| Formula | Symmetry | Case | Functional | Remark | Result |
|---|---|---|---|---|---|
| 4H-SiC | P6_3mc | -3% uniaxial strain along [0001], other dimensions held | MEAM (force field) | - | energy relative to the unstrained cell 17.08 meV/atom; uniaxial stress, positive in tension -17.35 GPa |
| Cd1 Hg1 Se1 Te1 | P3m1 | -1.5% uniaxial strain along [0001] | PBE+D3(BJ) | - | energy relative to the unstrained cell 1.022 meV/atom; uniaxial stress, positive in tension -0.692 GPa |
| wurtzite GaN | P6_3mc | +0.5% biaxial strain in the (0001) plane | PBEsol+D3(BJ) | - | energy relative to the unstrained cell 0.714 meV/atom; mean in-plane stress, positive in tension 2.015 GPa |
| ordered In0.25Ga0.75S | P3m1 | -3% uniaxial strain along [1-100] | MACE-MPA-0+D3(BJ) (machine-learned potential) | - | energy relative to the unstrained cell 5.890 meV/atom; uniaxial stress, positive in tension -2.750 GPa |
| tetragonal WO3 | P4/nmm | +3% uniaxial strain along [110] | PBEsol | doubtful | energy relative to the unstrained cell 27.90 meV/atom; uniaxial stress, positive in tension 12.02 GPa |
| NiZnTi2O6 (nickel zinc titanium oxide) | R3 | -2% uniaxial strain along [1-100] | SevenNet-0 (machine-learned potential) | - | energy relative to the unstrained cell 2.316 meV/atom; uniaxial stress, positive in tension -3.544 GPa |
| In3 S1 Se2 | - | nanosheet, +1.5% biaxial strain in its plane | CHGNet 0.3.0 (machine-learned potential) | - | energy relative to the unstrained cell 1.429 meV/atom; mean in-plane stress, positive in tension 0.407 N/m |
| SrZrN2 (strontium zirconium nitride) | R-3m | -0.8% biaxial strain in the (0001) plane | PBE | - | energy relative to the unstrained cell 2.198 meV/atom; mean in-plane stress, positive in tension -2.915 GPa |
| Cs2SnPbCl6 (cesium tin lead chloride) | P4/mmm | +1% biaxial strain in the (001) plane | PET-MAD-S 1.6+D3(BJ) (machine-learned potential) | - | energy relative to the unstrained cell 1.294 meV/atom; mean in-plane stress, positive in tension 0.575 GPa |
| Ir-Co compound IrCo3 | Cmc2_1 | +1.6% biaxial strain in the (001) plane, other dimensions held | PBE | doubtful | energy relative to the unstrained cell 9.028 meV/atom |
| Pb3 S2 Se1 | C2/m | +3% shear strain between [001] and [010] | PET-OMat-S (machine-learned potential) | - | energy relative to the unstrained cell 1.147 meV/atom; shear stress 0.446 GPa |
| Cd2 Ge1 O6 Sn1 | R3 | -1% biaxial strain in the (0001) plane | PET-MAD-S 1.6 (machine-learned potential) | - | energy relative to the unstrained cell 2.822 meV/atom; mean in-plane stress, positive in tension -4.027 GPa |